{"formula": "ZnIn2SnP4", "sg": "No. 82", "case": "temperature: 300", "xc": "Boltzmann equation in r2SCAN", "BTE-calculated mean phonon thermal conductivity κ_ph at 300 K using the r²SCAN functional [W/mK]": 39.75, "lowest principal lattice thermal conductivity at 300 K from the phonon Boltzmann equation with r2SCAN force constants [W/mK]": 38.22, "ratio of κ_L in the most conductive direction to that in the least conductive at 300 K (Boltzmann transport, r²SCAN)": 1.06, "average phonon linewidth-to-frequency ratio at 300 K from the Boltzmann transport equation with r2SCAN [%]": 0.33, "coherence fraction κ_C/(κ_P + κ_C) at 300 K from r2SCAN BTE calculations [%]": 0.14}
{"formula": "In2Se5", "sg": "C2/m", "xc": "r2SCAN with independent particles and HSE06's gap", "polarization anisotropy of the absorption onset [eV]": 0.31, "IPA optical dielectric constant": 10.37, "photovoltaic efficiency limit for an absorber thickness of 500 nm [%]": 20.7, "absorption coefficient at 589 nm [per μm]": 5.36}